When monoclinic Sr8RhAu2In [P2/m] is calculated with r²SCAN, the V/N is 42.4 Å^3/atom.